DFT results

Task: estimate the BEEF-vdW on rescaled rev-vdW-DF2 geometries result for subsurface C_i beneath Co/Si-terminated CoSi2(110) (C coverage of 1.2 atoms/nm², most favorable site at most 2.15 Å beneath the surface) (remark: the same calculation in rev-vdW-DF2 missed its lab check on pure metals).
Answer: E_abs (C reference: CH4(g) − 2 H2(g), exothermic if < 0) 2.90 eV and E_rel with respect to C_ads 0.49 eV

Q: What does r²SCAN+rVV10 on rescaled rev-vdW-DF2 geometries give for interstitial carbon just below the rhodium (100) surface (C coverage of 1.7 atoms/nm², most favorable site 2.15 to 4.3 Å beneath the surface) (remark: the same calculation in rev-vdW-DF2 missed its lab check on pure metals)?
A: The E_abs (C reference: CH4(g) − 2 H2(g), exothermic if < 0) is 2.19 eV and the E_rel with respect to C_ads is 1.53 eV.